Calculated properties

When H3PO4-induced splitting of Ga(OH)2(H2O)-PH2 (GaP model cluster) at its Ga–P bond under aqueous conditions (6 extra explicit H2O, [etchant] = 1 M, incoming ligand coordinates to the metal first) is calculated with ωB97M-V/SMD//B3LYP-D4 (remark: this method missed its lab check; includes the metal's uptake of water; the metal may hold too few waters), the electronic energy of the product complex relative to the isolated reactants is -118.2 kJ/mol.
We ran rev-vdW-DF2 on an ordered monolayer of the carboxylic acid C12H24O3 (R-COOH → RCOO* + ½ H2, R = 11-hydroxyundecyl) on clean Ni(111) (molecular coverage 4.81 nm⁻², 1 per periodic cell) (remark: not checked against measurements; uncertain by about 0.2 μB) and found that its ΔM_spin of the FM slab upon adsorption is 0.2 μB per molecule.
We ran r2SCAN+rVV10 on the reaction Zr-O + NH3 → Zr-NH2 + H-O of one molecule with one Zr-O bond in ZrSiO4 in non-crystalline form (encounter complex at a typical 2.24 Å bond, attacked Zr 6-fold coordinated by O, leaving O bound to 1 Si and 2 Zr at 106° and 129° to the bond) (remark: a learned potential made the glass; other bonds change too) and found that its distance of the departing oxygen atom from the attacked zirconium atom is 2.23 Å, its internuclear distance r between the attacked zirconium and the nitrogen of the attacking molecule is 4.66 Å, its distance between the N of the molecule and the transferred H is 1.02 Å and its O···H distance (leaving atom to transferred atom) is 3.28 Å.
We ran HSE06 on r2SCAN geometries on an O atom (bonded to 3 In and 1 Zn; 3.53 Å from the defect) at interstitial H (charge -1; as H on metal; nearest metals Zn at 1.6 Å, In at 1.9 Å, Ga at 2.8 Å, In at 2.9 Å and Ga at 3.0 Å) in a-InGaZnO (In:Ga:Zn = 4:1:1) (remark: such values missed their lab check; a learned potential made the glass; usually not the lowest form at this charge; includes a lasting rearrangement of the glass) and found that its ¹⁷O quadrupole coupling constant (C_Q) is -2.16 MHz.
When the reaction MoCp2Cl2* → Mo(cyclo[CCHCHCHCH])CpCl2* + H* on Mo(110) precovered with 14.3 Al per nm² (1.75 nm² cell) is calculated with RPBE//rev-vdW-DF2, the ETS − EIS, with the adsorbed reactant as initial state is 0.90 eV and the transition-state energy relative to the gas-phase reactant is 0.56 eV.
When a surface Ti atom (bonded to 5 O, and to N of the adsorbate; 1.6 Å below the adsorbate-free surface's top heavy atom) beside intact adsorbed trisilylamine on hydroxylated anatase TiO2(001) surface (4.7 terminal OH/nm²) (at a coverage of 0.78/nm²) is calculated with HSE06 ΔSCF on r2SCAN+rVV10 geometries (remark: its lab check passed, but had no case like this; the real surface's full reconstruction is left out; less sure for a transition metal in a compound), the Ti 2p3/2 binding energy shift relative to the substrate peak is -0.17 eV.
We ran HSE06 on r2SCAN geometries on an O atom (neighbours Ga at 1.82 Å (which has 3 O), Ga at 1.89 Å (5 O), In at 2.10 Å (6 O); 2.7 Å from the defect) at an O vacancy (charge 0; the missing O was bonded to 3 Ga; nearest metals Ga at 1.4 Å, Ga at 1.6 Å, Ga at 2.3 Å, In at 3.2 Å and In at 3.7 Å) in amorphous In-Ga mixed oxide with a molar In-to-Ga ratio of 1:2 (remark: such values missed their lab check; a learned potential made the glass; includes a lasting rearrangement of the glass) and found that its ¹⁷O quadrupole coupling constant (C_Q) is 4.85 MHz and its quadrupolar asymmetry is 0.60.
We ran rev-vdW-DF2 on an ordered monolayer of the phosphonic acid C4H11O3P (R-PO(OH)2 → RPO3* + H2, R = butyl) on clean Ag(111) (molecular coverage 3.47 nm⁻², 1 per periodic cell) (remark: this kind of calculation missed its lab check; such tilts were far too large) and found that its θ_tilt of the chains (vs surface normal) is 44 degrees.
We ran r²SCAN on the In_Zn-Va_O associate in ZnO (net spin moment: 0 μB for charge +3, 1 μB for charge +2, metastable defect configuration for charge +2) (remark: one charge is never the lowest (negative U); the pair isn't bound at some charges; one vibration describes it poorly; one charge would lose its carrier to a band; from an extrapolated curve; such values missed their lab check) and found that its Huang–Rhys S of the final charge state +2 after a vertical transition at the geometry of charge state +3 is 83.
We ran rev-vdW-DF2 on the band of the bend of OH bonded to Al (mixed with the Al-O stretch of OH bonded to Al; the higher in wavenumber of 2 such; one mode per cell) at the reacting site after the step O-H* + MoO2Cl2 → O-MoO2Cl* + HCl on saturated AlN(10-10) with one Al–OH bond per topmost Al and one N–H bond per topmost N (0.9 nm² per periodic cell) (remark: the product may have lower forms) and found that its harmonic frequency is 800 cm⁻¹.
We ran rev-vdW-DF2 on RuF4(ads) on RuAl(110) with Al/Ru termination (remark: some starts fell apart, so it may be short-lived) and found that its ΔE_ZPE upon adsorption is 0.02 eV, its total net Bader charge summed over the adsorbate atoms is -2.22 e, its work function change upon adsorption at one adsorbate per 1.01 nm² is 0.22 eV and its highest unscaled harmonic adsorbate frequency ω_max is 399 cm⁻¹.
When the second transition state in the aqueous cleavage of the Si-N bond of SiF2-NH in the ring SiF2NH(SiH2NH) (a cluster model of silicon nitride) by HF (3 further explicit waters, etchant at 1 mol/L, associative path; at this point: 2 H transfers) is calculated with B3LYP-D4/C-PCM, the length of the Si–N bond to the leaving group is 1.787 Å and the magnitude of the imaginary frequency ν‡ is 505 cm⁻¹.